r2SCAN meta-GGA gives h-magnesium oxide (-0.75% biaxial strain in the (11-20) plane) a lattice constant a of 3.467 Å, a lattice constant c of 4.143 Å, a density of 3.080 g/cm³, a mean distance to the nearest neighbour of 2.009 Å, a shortest distance from O to its first shell of neighbours of 2.009 Å and a longest distance from O to its first shell of neighbours of 2.072 Å. Measurements on unstrained MgO (magnesia, Fm-3m) find a density of 3.58 g/cm³.